First-principles data

According to ωB97M-V//ωB97X-D3(BJ), the reaction CH2FCF2⁺(g) → CH2FCF(g) + F⁺(g) (parent molecule: 1,1,2-trifluoroethyl radical) (remark: not checked against measurements) has a D(0 K) of 13.76 eV.

At the ωB97M-V//ωB97X-D3(BJ) level, anion dissociation (SnCl2Br2⁻ → SnCl2Br⁻ + Br, gas phase) (remark: not checked against measurements) shows a D(0 K) of 1.43 eV.

According to ωB97M-V//ωB97X-D3(BJ), the gas-phase dissociation MoOCl(NH2)⁺ → MoOCl + NH2⁺ (remark: not checked against measurements) has a D(0 K) of 6.67 eV.

At the ωB97M-V//ωB97X-D3(BJ) level, the gas-phase dissociation ZnClI⁺ → ZnCl⁺ + I (remark: not checked against measurements) shows a D(0 K) of 2.16 eV.

At the ωB97M-V//ωB97X-D3(BJ) level, the reaction MoBr2⁺(g) → MoBr(g) + Br⁺(g) (remark: not checked against measurements) shows a D(0 K) of 6.39 eV.

According to ωB97M-V//ωB97X-D3(BJ), the gas-phase dissociation phenol⁺ → C6H5O⁺ (SMILES Oc1[c]cccc1) + H (remark: not checked against measurements) has a D(0 K) of 4.93 eV.

According to ωB97M-V//ωB97X-D3(BJ), the gas-phase dissociation ZrCpH⁺ → ZrH⁺ + Cp (remark: not checked against measurements; unsure, as CCSD(T) disagrees) has a D(0 K) of 5.21 eV.

At the ωB97M-V//ωB97X-D3(BJ) level, the gas-phase dissociation SnCl3(NMe2)⁻ → SnCl3⁻ + NMe2 (remark: not checked against measurements) shows a D(0 K) of 0.38 eV.

At the ωB97M-V//ωB97X-D3(BJ) level, the gas-phase dissociation n-C3F7OCH3⁻ (in loosely held pieces) → CF3CF2CF2OCH2⁻ + H (parent molecule: heptafluoropropyl methyl ether) (remark: not checked against measurements) shows a D(0 K) of 3.88 eV.

At the ωB97M-V//ωB97X-D3(BJ) level, the gas-phase dissociation Ru(EtCp)Me(CO)⁺ → Ru(EtCp)(CO) + CH3⁺ (remark: not checked against measurements) shows a D(0 K) of 5.20 eV.

According to ωB97M-V//ωB97X-D3(BJ), the gas-phase dissociation SiH(OEt)3⁺ → SiH(OEt)2 + OEt⁺ (rearranged) (remark: not checked against measurements) has a D(0 K) of 2.02 eV.

According to ωB97M-V//ωB97X-D3(BJ), the reaction CH3CHF2⁺(g) → CH3CF2(g) + H⁺(g) (parent molecule: 1,1-difluoroethane) (remark: not checked against measurements) has a D(0 K) of 6.19 eV.

At the ωB97M-V//ωB97X-D3(BJ) level, the reaction TeOF⁺(g) → TeO⁺(g) + F(g) (remark: not checked against measurements) shows a D(0 K) of 3.56 eV.

According to ωB97M-V//ωB97X-D3(BJ), the reaction IrF3Cl⁺(g) → IrF2Cl⁺(g) + F(g) (remark: not checked against measurements; a ground state's spin is unsure) has a D(0 K) of 2.43 eV.

According to ωB97M-V//ωB97X-D3(BJ), the gas-phase dissociation AlH2(NEtMe)⁺ → AlH(NEtMe)⁺ + H (remark: not checked against measurements) has a D(0 K) of 1.83 eV.

At the ωB97M-V//ωB97X-D3(BJ) level, the gas-phase dissociation LaI2(OH)⁺ (rearranged) → LaI(OH)⁺ + I (remark: not checked against measurements) shows a D(0 K) of 1.05 eV.

According to ωB97M-V//ωB97X-D3(BJ), the gas-phase reaction As2H4⁻ → AsH2AsH + H⁻ (parent molecule: diarsane) (remark: not checked against measurements) has a D(0 K) of 2.32 eV.

According to ωB97M-V//ωB97X-D3(BJ), the gas-phase dissociation GaH2(NEt2)⁻ → GaH2⁻ + NEt2 (remark: not checked against measurements; the ion is at best metastable) has a D(0 K) of 2.12 eV.

At the ωB97M-V//ωB97X-D3(BJ) level, the gas-phase dissociation AlH2(NEt2)⁻ → AlH(NEt2)⁻ + H (remark: not checked against measurements; the ion is at best metastable) shows a D(0 K) of 2.42 eV.

According to ωB97M-V//ωB97X-D3(BJ), the dissociation of PO(OH)2⁺ into PO(OH)⁺ and OH in the gas phase (remark: not checked against measurements) has a D(0 K) of 5.21 eV.

At the ωB97M-V//ωB97X-D3(BJ) level, the gas-phase dissociation Si(CH2SiMe3)F3⁺ → Si(CH2SiMe3)F2⁺ (rearranged) + F (remark: not checked against measurements) shows a D(0 K) of 2.81 eV.

According to ωB97M-V//ωB97X-D3(BJ), the gas-phase dissociation MgH(vinyl)⁻ → MgH⁻ + C2H3 (remark: not checked against measurements) has a D(0 K) of 2.37 eV.

According to ωB97M-V//ωB97X-D3(BJ), the gas-phase dissociation AlMe2(SH)⁻ → AlMe(SH) + CH3⁻ (remark: not checked against measurements) has a D(0 K) of 3.62 eV.

According to ωB97M-V//ωB97X-D3(BJ), the reaction AlFI2⁺(g) → AlFI(g) + I⁺(g) (remark: not checked against measurements) has a D(0 K) of 3.94 eV.